compound  space group  system  theory  remark  E_surf [J/m^2]
orthorhombic Zn2CuRh3  Cmmm  (010) surface, slab thickness = 12.6 Å  HISS  doubtful: it includes the strain energy of another functional's geometry  1.78
hexagonal Ga2Pd4LaCa  P-6m2  (11-20) surface, slab thickness = 8.7 Å  WC  doubtful: it includes the strain energy of another functional's geometry  1.26
CsNiI3  P63/mmc  (10-10) surface, 6.8 Å film  PET-OMat-S+D3(BJ) (machine-learned potential)  not the ground state  0.18
orthorhombic InTl4I5  Immm  (010) surface, slab thickness = 13.7 Å  HSE06  -  0.06
Au2Ag7  P-62m  (10-10) surface, 13.7 Å film  r²SCAN+SOC  doubtful: it includes the strain energy of another functional's geometry  0.94
monoclinic Zn2Au2Pd5  C2/m  (010) surface, slab thickness = 4.0 Å  SG4  doubtful: it includes the strain energy of another functional's geometry  1.69
rhombohedral Cu4Ni3Co  R3m  (11-20) surface, slab thickness = 4.9 Å  EAM (force field)  -  1.89
Sr3Cu2O5  Immm  (010) surface, 5.9 Å film  GAM  doubtful: it includes the strain energy of another functional's geometry  0.84
tetragonal ordered Hf0.8Zr0.2C  I4/mmm  (110) surface, slab thickness = 4.6 Å  PET-OMat-S (machine-learned potential)  -  1.75
monoclinic BiCuO3  P2_1/c  (001) surface, slab thickness = 8.4 Å  PBEsol+U  doubtful: it includes the strain energy of another functional's geometry  0.49
tetragonal RuGeSi  P4/nmm  (001) surface, slab thickness = 16.1 Å  r2SCAN  -  1.15
tetragonal Rh4VMg3  P4/mmm  (110) surface, slab thickness = 8.6 Å  PBEsol  -  1.86
ZrNi2Si2  P4/nmm  (100) surface, 7.6 Å film  OFR2  doubtful: it includes the strain energy of another functional's geometry  2.04
monoclinic Bi2Ir  C2/m  (001) surface, slab thickness = 5.8 Å  SevenNet-l3i5 (machine-learned potential)  doubtful: the cells may differ in a second way, such as a distortion that only some of them made, so their differences needn't come from the stated change  0.10
Ta5Pd  Cmmm  (010) surface, 20.2 Å film  optB88-vdW  doubtful: it includes the strain energy of another functional's geometry  2.98
tetragonal ordered AlP0.5As0.5  I-42d  (110) surface, slab thickness = 9.8 Å  HISS  doubtful: it includes the strain energy of another functional's geometry  0.99
tetragonal NiMoTi2  P4/mmm  (110) surface, slab thickness = 4.4 Å  HSE06  doubtful: it includes the strain energy of another functional's geometry  2.23
θ-CuGa2  P4/mmm  (001) surface, 11.5 Å film  r²SCAN+D3(BJ)  doubtful: it includes the strain energy of another functional's geometry  1.38
rhombohedral Bi4AuPd2  R-3m  (10-11) surface, slab thickness = 3.9 Å  r2SCAN  -  0.32
Ni2CuAl  I-4m2  (100) surface, 3.6 Å film  PBEsol  -  2.19
monoclinic Cd2CaCs2S4  C2/m  (010) surface, slab thickness = 4.2 Å  r²SCAN+D3(BJ)  -  0.59
rhombohedral GaCu2PtSc4  R-3m  (10-10) surface, slab thickness = 5.3 Å  r²SCAN+SOC  doubtful: it includes the strain energy of another functional's geometry  1.56
VNiGa  P63/mmc  (11-20) surface, 8.2 Å film  r2SCAN  -  1.92
rhombohedral B2PSb  R3m  (11-20) surface, slab thickness = 5.2 Å  rev-vdW-DF2  doubtful: it includes the strain energy of another functional's geometry  1.34
tetragonal Ag4HfMg5  P4/mmm  (110) surface, slab thickness = 8.9 Å  PET-OMAD-S (machine-learned potential)  -  1.04
Ge9C  Imm2  (100) surface, 7.7 Å film  PBEsol  -  0.96
orthorhombic Al2Mo  Cmcm  (001) surface, slab thickness = 7.3 Å  SCAN+rVV10  doubtful: it includes the strain energy of another functional's geometry  2.59
trigonal SnLiCsCl6  P312  (11-20) surface, slab thickness = 9.8 Å  MACE-MPA-0+D3(BJ) (machine-learned potential)  -  0.30
tetragonal BiZnTi  I4/mmm  (100) surface, slab thickness = 12.5 Å  HSE06  doubtful: it includes the strain energy of another functional's geometry  1.14
monoclinic BiMnCa2O6  C2/m  (010) surface, slab thickness = 8.3 Å  LDA  not the ground state; doubtful: it includes the strain energy of another functional's geometry  1.17
monoclinic W3Ta2Si10  C2/m  (100) surface, slab thickness = 12.5 Å  HSE06  doubtful: it includes the strain energy of another functional's geometry  2.52
orthorhombic CuScSrSeTe2  Cmcm  (110) surface, slab thickness = 11.9 Å  r²SCAN+D3(BJ)-ATM+SOC  -  0.65